{"formula": "LaPdTl", "sg": "P31m, #157", "case": "thallium-site mercury, 1 out of 9", "xc": "optPBE-vdW", "density of states within about 0.4 eV of the Fermi level [states/eV per atom]": 0.671}
{"formula": "LaPt2ZnSi", "sg": "P4/nmm, #129", "xc": "r2SCAN+SOC", "calculated band gap [eV]": 0.00}
{"formula": "Ni4Zn3Ge", "sg": "I4/mmm", "case": "(100) surface, 9.6 Å film", "xc": "HISS", "density of states within about 0.2 eV of the Fermi level [states/eV per atom]": 0.363}
{"formula": "MnSn2O2Cl2", "sg": "C2/m, #12", "case": "freestanding sheet, 1-layer-thick film", "xc": "DFT (LDA)", "remark": "not the ground state", "net moment [μB/atom]": 0.71}
{"formula": "YPdAl(0 0 1)", "sg": "Pnma, #62", "case": "15.3 Å thin film", "xc": "HSE03", "remark": "doubtful: it includes the strain energy of another functional's geometry", "surface energy [J/m2]": 1.50}
{"formula": "Pt3AuZn4", "sg": "P4/mmm, #123", "case": "platinum-site nickel (site 2 of 2), 1 out of 12", "xc": "SevenNet-0 (machine-learned potential)", "substitution energy [eV]": 0.53}
{"formula": "MnTe2S6", "sg": "C2/m, #12", "case": "neutral missing sulfur atom (next to 1 Mn), supercell of 27 atoms", "xc": "rVV10", "net spin moment of the cell [μB]": 9, "largest spin moment on one atom [μB]": 2.949}
{"formula": "In2CS", "sg": "R-3m, #166", "xc": "DFT-PBEsol", "density of states within about 0.4 eV of the Fermi level [states/eV per atom]": 0.287}
{"formula": "InPbClI2", "case": "sheet", "xc": "DFT (LDA)", "electron affinity [eV]": 3.76}
{"formula": "Ta3WC3", "sg": "R3m, #160", "case": "neutral oxygen interstitial, supercell of 28 atoms", "xc": "DFT-r2SCAN", "density of states within about 0.4 eV of the Fermi level [states/eV per atom]": 0.346}
{"formula": "Ru2CoCuAl2", "sg": "P4/mmm", "case": "(110) surface, 4.1 Å film", "xc": "DFT-r2SCAN", "remark": "doubtful: it includes the strain energy of another functional's geometry", "surface energy [J/m2]": 2.12}
{"formula": "La4B2O4N", "sg": "Cm", "xc": "DFT-PBEsol", "density of states within about 0.4 eV of the Fermi level [states/eV per atom]": 0.346, "energy of mixing from La4B2N5 and La4B2O5 in the C2/m structure [meV/atom]": -42.40}
{"formula": "CrB-type niobium monoboride", "sg": "Cmcm, #63", "case": "niobium-site platinum, 1 out of 14", "xc": "DFT-PBEsol", "density of states within about 0.4 eV of the Fermi level [states/eV per atom]": 0.315}
{"formula": "TaPt3Se8", "sg": "P-3m1, #164", "case": "neutral missing platinum atom (site 1 of 2), supercell of 36 atoms", "xc": "rVV10", "density of states within about 0.4 eV of the Fermi level [states/eV per atom]": 0.501}
{"formula": "PdCu6Zn", "sg": "P-6m2, #187", "case": "palladium-site platinum, 1 out of 6", "xc": "r2SCAN+rVV10", "remark": "doubtful: it includes the strain energy of another functional's geometry", "substitution energy [eV]": -0.25}
{"formula": "Mn2CoZn", "sg": "P4mm", "case": "Cu substituting for Co, 1 in 8", "xc": "DFT-r2SCAN", "remark": "doubtful: it includes the strain energy of another functional's geometry", "substitution energy [eV]": 1.00}
{"formula": "Cu2ZnSiS3Se(0 1 0)", "sg": "Cm, #8", "case": "14.8 Å thin film", "xc": "DFT-PBEsol", "surface energy [J/m2]": 0.60}
{"formula": "Hf5VRu4", "sg": "P4/mmm", "xc": "vdW-DF", "remark": "not the ground state; doubtful", "density of states within about 0.2 eV of the Fermi level [states/eV per atom]": 0.605}
{"formula": "SrZn2", "case": "film with its surfaces parallel to the (10-11) planes, thickness ≈ 14 Å", "xc": "HISS", "density of states within about 0.2 eV of the Fermi level [states/eV per atom]": 0.709}
{"formula": "Mg2SiO4 (magnesium orthosilicate)", "sg": "P-3m1, #164", "case": "silicon-site arsenic, 1 out of 6", "xc": "DFT-PBEsol", "substitution energy [eV]": 6.29}
{"formula": "MgSc3Fe2", "sg": "P4/mmm", "case": "(110) surface, 8.8 Å film", "xc": "DFT-PBEsol", "surface energy [J/m2]": 1.61}
{"formula": "W2IrRh", "sg": "P4/mmm", "xc": "PET-OMat-S (machine-learned potential)", "shear modulus (Hill average) [GPa]": 163.5, "Young's modulus (Hill average) [GPa]": 416.5, "elastic constant C11 [GPa]": 616.2, "elastic constant C12 [GPa]": 95.51, "elastic constant C13 [GPa]": 207.2, "elastic constant C33 [GPa]": 509.1}
{"formula": "Ga3AlBAs5", "sg": "Imm2, #44", "xc": "PBEsol+D3(BJ)", "remark": "doubtful: it includes the strain energy of another functional's geometry", "energy of formation [eV/atom]": -0.15}
{"formula": "cubic BaFeO3", "sg": "Pm-3m, #221", "case": "barium-site cesium, 1 out of 8", "xc": "optB88-vdW", "net spin moment of the cell [μB]": 28.32, "largest spin moment on one atom [μB]": 2.813}